formula  symmetry  system  method  remark  result
InGaBi2  P-4m2  (001) surface, 19.1 Å film  GGA-PBEsol  -  nearest-neighbor distance averaged over all atoms 2.999 Å; height difference between the highest and lowest nuclei in the film 17.98 Å; separation of the closest pair of atoms 2.949 Å
Ti5C2N3  Immm  (010) surface, 4.3 Å film  MACE-MPA-0 (machine-learned potential)  -  surface energy 1.9 J/m^2
GaBSb₂(11-20) surface  R3m  4.0 Å slab  LDA  -  valence band maximum below the vacuum level 5.1 eV
CrB-type vanadium monoboride(001) surface  -  7.4 Å slab  GGA-PBEsol  -  density of electronic states g(E) within roughly 0.2 eV on either side of the Fermi level 0.430 states/eV per atom
TaWC  P3m1  neutral Ta vacancy, 27-atom cell  MS2  -  density of electronic states g(E) within roughly 0.4 eV on either side of the Fermi level 0.426 states/eV per atom
In₂GaN₃  C2/m  neutral vacancy on the Ga sublattice (V_{Ga}), 24-atom supercell under +2.25% (10-10) biaxial strain ({211} of the parent cubic lattice), pure-element chemical potentials  GGA-PBE  doubtful: it includes the strain energy of another functional's geometry  ΔEf 4.7 eV
ScInN2  R-3m  neutral In vacancy, 28-atom cell  GGA-PBEsol  doubtful  M_tot per cell 0.267 μB; highest spin moment of any atom 0.030 μB
Zr₂CN  P4/mmm  -  GGA-PBEsol  -  density of electronic states g(E) within roughly 0.4 eV on either side of the Fermi level 0.249 states/eV per atom; G_VRH 184.2 GPa; E_Hill 445.1 GPa; alloy formation enthalpy from the Fm-3m parent compounds ZrN and ZrC -45.50 meV per atom; polycrystalline Poisson's ratio ν (Hill average) 0.208; longitudinal sound velocity vl (polycrystalline) 8.414 km/s
Sb₃GaSe₂S₂Te₂  -  two-dimensional (2D) nanosheet  BLYP  doubtful  valence band maximum below the vacuum level 4.6 eV
lautite (CuAsS)  Pnma  (100) surface plane, 22.9 Å slab  GGA-PBEsol  -  density of electronic states g(E) within roughly 0.2 eV on either side of the Fermi level 0.065 states/eV per atom
MgSn₃O₄  Amm2  -  PBE+D3(BJ)  -  enthalpy of formation -1.6 eV per atom
Mg₂SnS₃(010) surface  Immm  11.0 Å slab  GGA-PBEsol  -  nearest-neighbor distance averaged over all atoms 2.577 Å; height difference between the highest and lowest nuclei in the film 8.640 Å; separation of the closest pair of atoms 2.531 Å